First-principles data

Formula; Method; Remark; Forward barrier Ea,fwd, referenced to the adsorbed reactant [eV]; TS energy vs. gas-phase reactant [eV]
N2O* dissociation to NO* + N* at the (0001) surface of ruthenium; optB88-vdW//rev-vdW-DF2; the same calculation in rev-vdW-DF2 missed its lab check; 0.07; -1.15
the reaction MoBr4* → MoBr3* + Br* on Mo(321); optB88-vdW//rev-vdW-DF2; "the same calculation in rev-vdW-DF2 missed its lab check; it probably has a faster way to split; further bonds break past the saddle"; 0.06; -6.41